## splitting of surface-bound SiH(CH3)3 into surface-bound Si(CH3)3 and H on the molybdenum (110) surface already carrying 2.3 cyclopentadienyl ligands per square nanometer, 1.75 nm² cell
rev-vdW-DF2 results
remark: this method missed its lab check on clean surfaces' barriers; an adsorbed state may be short-lived
energy barrier for the surface reaction from the adsorbed initial state: 0.08 eV

## the reaction Mo(C6H6)2* → Mo(cyclo[CCHCHCHCHCH])(C6H6)* + H* on Si-terminated tetragonal MoSi2(112) precovered with 1.2 C6H6 per nm², 1.65 nm² cell
rev-vdW-DF2 results
C-H bond length in the transition state (breaking bond): 1.21 Å
imaginary frequency of the transition state (magnitude, rigid slab): 24 cm^-1
net Bader charge on the adsorbate in the activated complex: 0.03 e
ZPE correction to the forward barrier: -0.09 eV

## α-cristobalite SiO2(101) with an F coverage of 4.9 nm⁻², ligand transfer F* + SiHCl(CH3)2 → H* + SiFCl(CH3)2, which hands H to a top Si atom (originally bonded to 3 O and 1 F), 1.63 nm² cell
r²SCAN+rVV10 results
r(H-Si) at the TS, bond formed: 1.59 Å
r(Si-F) at the TS, bond formed: 1.89 Å
silicon-hydrogen distance in the transition-state geometry, for the bond that breaks: 1.74 Å
fluorine-silicon distance in the transition-state geometry, for the bond that breaks: 1.83 Å
lower bound on the imaginary-mode wavenumber of the transition state: 113 cm^-1

## theta-Al2O3, complex of Si incorporated on the Al sublattice and Mg incorporated on the Al sublattice (SiAl–MgAl), charge -1, spin 1/2, on the Al site with 4 O at a mean 1.77 Å and the Al site with 6 O at a mean 1.93 Å, about C1 symmetry, nucleus: Si with 4 O at 1.68 to 1.77 Å, part of the defect and with the most spin
r²SCAN on HSE06 geometries results
remark: this charge is never the stable one; the isotropic part lacks core polarization
isotropic HFCC of ²⁹Si: -666 MHz
anisotropic part b of the silicon-29 hyperfine interaction (where A∥ = a + 2b): -36.6 MHz

## Mg/Si co-substituted AlN in the layered hexagonal phase, kept flat, with cation-site fractions of 16.7% and 16.7%, respectively, clamped to the wurtzite phase's (0001) plane at +1% biaxial strain, one quasi-random Al32Mg8Si8N48 cell
r²SCAN+rVV10 results
remark: not checked against measurements
a lattice parameter: 3.147 Å
c: 4.373 Å

## clean hexagonal La2O3(0001) surface, reaction LaCl3(CO)* + 3 H* (on O) → La vacancy holding 3 H + LaCl3(CO)(g) at a top La atom (originally bonded to 6 O), 1.20 nm² cell
r²SCAN+rVV10 results
remark: not checked against measurements; a state may be metastable
E_des of the etch product: 5.03 eV

## AlN, Sb incorporated on the N sublattice (SbN), charge +2, spin 1, about Cs symmetry, nucleus: Al with 3 N at 1.85 to 1.86 Å and 1 Sb at 2.44 Å, 2.44 Å from the atom with the most spin
DFT-HSE06 results
remark: the isotropic part lacks core polarization
isotropic ²⁷Al HFCC: -7.17 MHz
²⁷Al anisotropic hyperfine constant b (A∥ = a + 2b): 1.65 MHz

## the reaction SiH3CH3* → CH3* + SiH3* on Pt(111)
rev-vdW-DF2 results
remark: this method missed its lab check; it probably has a faster way to split; only an estimate, as no saddle converged; a reactant or product has no intact minimum
TS energy vs. gas-phase reactant: -0.19 eV

## the reaction CHCHN* → C2H2* + N* on Al-terminated NiAl(100)
r²SCAN+rVV10//rev-vdW-DF2 results
remark: not checked against measurements
ΔE of reaction with adsorbates at infinite separation: -0.17 eV

## α-In2Se3-type monolayer of Al2SeTe2 (Se-Al-Te-Al-Te from the bottom), the polar form is the one with its fourfold metal below, uniform polarization reversal at fixed lattice, at the transition state
r²SCAN+rVV10 results
remark: not checked against measurements
smallest Al-Se separation for Al atoms having 6 neighbors: 2.48 Å
longest Al–Se bond distance at the 6-coordinate Al site: 2.59 Å
smallest Al-Te separation for Al atoms having 6 neighbors: 2.56 Å
longest Al–Te bond distance at the 6-coordinate Al site: 3.75 Å

## amorphous indium zinc oxide with an atomic In:Zn ratio of 1:2, Zn atom (bonded to 4 O; 2.89 Å from the defect) at an O vacancy holding one H (charge +1; as H on metal; the missing O was bonded to 3 Zn; nearest metals Zn at 1.7 Å, Zn at 1.8 Å, Zn at 2.7 Å, Zn at 2.9 Å and Zn at 3.2 Å)
DFT-r2SCAN results
remark: not checked against measurements; a learned potential made the glass; without the cell's charged background, about 0.2 eV higher per unit of positive charge; with the core hole its sign may differ
Zn 1s BE shift (initial state only) vs. mean Zn BE of the defect-free film: -0.01 eV
ΔEB(Zn 1s, initial state) with respect to the same site in the defect-free cell: 0.17 eV

## single Ru adatom at a close-packed step of Nb(110)
transition-state theory on r²SCAN+rVV10 with PBEsol's prefactor results
remark: this method missed its lab check on barriers; the adatom is metastable, as it's lower once it enters or rearranges the surface; the program warned about an electronic state; the slab's magnetism may be an artefact
rate constant k(25 °C) per path for terrace hops: 43000 s⁻¹
rate constant k(100 °C) per path for terrace hops: 1.4e+06 s⁻¹
rate constant k(250 °C) per path for terrace hops: 7.6e+07 s⁻¹
rate constant k(400 °C) per path for terrace hops: 6.9e+08 s⁻¹

## gas-phase proton-transfer reaction GeH4 + (CH3)3CNH2 → GeH3NHC(CH3)3 + H2
ωB97X-D3(BJ) results
entropy change from separated reactants to the transition state on the singlet potential energy surface at 298 K and 1 bar: -144.8 J/(mol K)
ΔE_ZPE (singlet TS minus separated reactants): -6.9 kJ mol⁻¹

## non-polar orthorhombic (Pbcn) HfO2 with Gd on 6.25% of the cation sites and F on 3.12% of the anion sites, stress-free, one quasi-random Hf30Gd2O62F2 cell
r²SCAN+rVV10 results
mean atomic charge of Gd from Bader analysis: 2.25 e
mean atomic charge of Hf from Bader analysis: 2.74 e
mean atomic charge of O from Bader analysis: -1.37 e
mean atomic charge of F from Bader analysis: -0.82 e

## gaseous TiH, name: titanium monohydride
binary-encounter-Bethe (BEB) theory on G0W0 levels//ωB97X-D3(BJ) results
remark: not checked against measurements
k_ion (Maxwellian electrons, kBT = 2 eV): 1.2e-15 m³/s
k_ion (Maxwellian electrons, kBT = 3 eV): 5.4e-15 m³/s
k_ion (Maxwellian electrons, kBT = 5 eV): 2.1e-14 m³/s
k_ion (Maxwellian electrons, kBT = 10 eV): 6.8e-14 m³/s

## amorphous gallium zinc oxide with an atomic Ga:Zn ratio of 1:1, O atom (bonded to 1 Ga and 2 Zn; 2.91 Å from the defect) at an O vacancy (charge +2; the missing O was bonded to 2 Ga and 1 Zn; nearest metals Zn at 1.8 Å, Ga at 2.0 Å, Ga at 2.4 Å, Ga at 3.0 Å and Zn at 3.2 Å)
HSE06 on r²SCAN geometries results
remark: such values missed their lab check; a learned potential made the glass
¹⁷O NMR quadrupolar coupling parameter C_Q: 6.12 MHz